Computed values

According to LAK on r2SCAN geometries, the β polymorph of Ga2O3 (C2/m) with 9.5×10²⁰ tin atoms per cm³ in place of 2.5% of its gallium atoms (periodic array of neutral dopants, site beside 6 O, at the undoped r2SCAN lattice, no spin-orbit coupling) (remark: the same calculation in HSE06 missed its lab check) has a computed electron-induced band gap change in the pristine host (jellium model, equal carrier density) of -0.005 eV, an optical bandgap increase of the undoped host with as many excess electrons in a homogeneous neutralizing background of 1.024 eV, a Drude effective mass of the pure host with as many conduction electrons on a homogeneous positive background of 0.427 m0 and an unscreened plasma energy ħω_p of the undoped host at the same electron density in jellium of 1.75 eV.